Calculated properties

compound & space group & method & DOS near E$_F$ (about ±0.4 eV) [states/eV per atom] \\
\hline
LiSnSr & P6$_3$/mmc, No. 194 & r²SCAN+rVV10 & 0.157 \\
HfN$_3$Zr$_2$ & P$\bar{3}$m1, No. 164 & DFT (PBEsol) & 0.269 \\